amorphous multicomponent oxide with In, Ga and Zn cations in a mole ratio of 4:2:3, O atom (bonded to 2 In and 2 Zn; 3.31 Å from the defect) at interstitial H (charge +1; as a hydroxyl; nearest metals Zn at 2.3 Å, Zn at 2.4 Å, Zn at 2.8 Å, In at 2.9 Å and Zn at 2.9 Å)
functional: r2SCAN meta-GGA
remark: not checked against measurements; a learned potential made the glass; without the cell's charged background, about 0.2 eV higher per unit of positive charge; with the core hole its sign may differ
initial-state O 1s binding-energy shift (relative to its element's mean in the defect-free film): -0.35 eV
initial-state O 1s binding-energy shift (relative to the same atom without the defect): 0.33 eV

amorphous multicomponent oxide with In, Ga and Zn cations in a mole ratio of 1:3:2, O atom (bonded to 1 In, 1 Ga and 1 Zn; 2.86 Å from the defect) at an O vacancy (charge 0; the missing O was bonded to 3 Ga; nearest metals Ga at 1.4 Å, Ga at 1.6 Å, Ga at 3.3 Å, Zn at 3.3 Å and Zn at 3.3 Å)
functional: r2SCAN meta-GGA
remark: not checked against measurements; a learned potential made the glass; with the core hole its sign may differ
initial-state O 1s binding-energy shift (relative to its element's mean in the defect-free film): -0.04 eV
initial-state O 1s binding-energy shift (relative to the same atom without the defect): 0.24 eV

InGaZnO4 in the amorphous phase, O atom (bonded to 1 In, 1 Ga and 1 Zn; 3.24 Å from the defect) at an O vacancy (charge +2; the missing O was bonded to 1 In and 2 Zn; nearest metals In at 2.2 Å, Zn at 2.4 Å, Zn at 2.5 Å, Ga at 2.7 Å and Ga at 2.8 Å)
functional: r2SCAN meta-GGA
remark: not checked against measurements; a learned potential made the glass; without the cell's charged background, about 0.2 eV higher per unit of positive charge; with the core hole its sign may differ
initial-state O 1s binding-energy shift (relative to its element's mean in the defect-free film): -0.08 eV
initial-state O 1s binding-energy shift (relative to the same atom without the defect): -0.11 eV

In2O3 in the amorphous phase, O atom (bonded to 4 In; 3.78 Å from the defect) at interstitial H (charge +1; as a hydroxyl; nearest metals In at 2.6 Å, In at 2.6 Å, In at 2.6 Å, In at 3.1 Å and In at 3.5 Å)
functional: r2SCAN meta-GGA
remark: not checked against measurements; a learned potential made the glass; without the cell's charged background, about 0.2 eV higher per unit of positive charge; with the core hole its sign may differ
initial-state O 1s binding-energy shift (relative to its element's mean in the defect-free film): 0.60 eV
initial-state O 1s binding-energy shift (relative to the same atom without the defect): 0.09 eV

amorphous multicomponent oxide with In, Ga and Zn cations in a mole ratio of 2:1:2, O atom (bonded to 2 Ga and 1 Zn; 2.85 Å from the defect) at an O vacancy holding one H (charge +1; as H on metal; the missing O was bonded to 2 Ga and 1 Zn; nearest metals Ga at 1.8 Å, Zn at 2.1 Å, Ga at 2.3 Å, Zn at 2.9 Å and In at 3.2 Å)
functional: r2SCAN meta-GGA
remark: not checked against measurements; a learned potential made the glass; without the cell's charged background, about 0.2 eV higher per unit of positive charge; with the core hole its sign may differ
initial-state O 1s binding-energy shift (relative to its element's mean in the defect-free film): 0.10 eV
initial-state O 1s binding-energy shift (relative to the same atom without the defect): -0.08 eV

amorphous multicomponent oxide with In, Ga and Zn cations in a mole ratio of 1:3:6, O atom (bonded to 1 In and 3 Zn; 3.40 Å from the defect) at interstitial H (charge -1; as a hydroxyl; nearest metals Zn at 2.5 Å, Zn at 2.6 Å, In at 2.7 Å, Ga at 3.0 Å and Zn at 3.0 Å)
functional: r2SCAN meta-GGA
remark: not checked against measurements; a learned potential made the glass; it may ionize in a larger cell; metals trap two of the electrons, and in HSE06 such forms are almost never as stable as charge +1; includes a lasting rearrangement of the glass; without the cell's charged background, about 0.2 eV higher per unit of positive charge; with the core hole its sign may differ
initial-state O 1s binding-energy shift (relative to its element's mean in the defect-free film): -0.47 eV
initial-state O 1s binding-energy shift (relative to the same atom without the defect): -0.51 eV

amorphous multicomponent oxide with In, Ga and Zn cations in a mole ratio of 5:1:6, O atom (bonded to 1 In and 3 Zn; 3.11 Å from the defect) at an O vacancy holding one H (charge +1; as H on metal; the missing O was bonded to 2 In and 2 Zn; nearest metals Zn at 2.0 Å, In at 2.3 Å, Zn at 2.4 Å, In at 2.5 Å and Zn at 2.9 Å)
functional: r2SCAN meta-GGA
remark: not checked against measurements; a learned potential made the glass; without the cell's charged background, about 0.2 eV higher per unit of positive charge; with the core hole its sign may differ
initial-state O 1s binding-energy shift (relative to its element's mean in the defect-free film): 0.44 eV
initial-state O 1s binding-energy shift (relative to the same atom without the defect): 0.12 eV

amorphous multicomponent oxide with In, Ga and Zn cations in a mole ratio of 2:2:1, O atom (bonded to 3 In and 1 Ga; 3.77 Å from the defect) at interstitial H (charge +1; as a hydroxyl; nearest metals Zn at 2.5 Å, Zn at 2.6 Å, Ga at 2.7 Å, In at 2.7 Å and In at 2.9 Å)
functional: r2SCAN meta-GGA
remark: not checked against measurements; a learned potential made the glass; without the cell's charged background, about 0.2 eV higher per unit of positive charge; with the core hole its sign may differ
initial-state O 1s binding-energy shift (relative to its element's mean in the defect-free film): 0.27 eV
initial-state O 1s binding-energy shift (relative to the same atom without the defect): 0.28 eV